DFT results

## diamond cubic Si [Fd-3m], interstitial F next to interstitial F, charge 0, C2h symmetry
HSE06 at r2SCAN's lattice results
remark: further local modes may be missing
bond length F-Si (the 2nd shortest at the defect, 64-site cell, one k-point): 1.749 Å
bond length F-Si (the shortest at the defect, 64-site cell, one k-point): 1.749 Å

## α-quartz SiO2 [P3221], interstitial F, charge 0, C1 symmetry
r²SCAN results
bond length F-Si (at the defect): 1.645 Å
net spin moment: 1 μB